Simulation summary

We ran optB88-vdW on a hafnium substitutional on titanium (site 1 of 2) in NbTaTi2C4 in #99 (site fraction 1/8) (remark: doubtful: it includes the strain energy of another functional's geometry) and found that its substitution energy is 0.02 eV. We ran GGA-PBEsol on a tin substitutional on copper in copper aluminate in #141 (site fraction 1/4) and found that its substitution energy is -2.17 eV.